Calculated properties

formula & symmetry & theory & result \\
\hline
Ba1 Mo1 Os1 P2 & I-4m2 & DFT-r2SCAN & bulk modulus B_0 93 GPa \\
Ag12 Al2 Cd3 Mg3 & R32 & DFT-r2SCAN & imaginary part of the interband dielectric function averaged over 800–2500 nm 68.5; volume-normalized absorption cross-section of a small spherical particle in water, averaged over λ = 700–1350 nm 2.5 μm² per μm³; volume-normalized absorption cross-section of a small spherical particle in water, averaged over λ = 400–700 nm 11.7 μm² per μm³ \\
Ca3 Mg3 O12 Te2 & R3 & r2SCAN, of the electrons alone, at long wavelengths & index of refraction (n) 1.840; birefringence 0.026 \\
Ba1 Cs1 F3 & R3c & DFT-r2SCAN & ΔH_f -3.6 eV/atom \\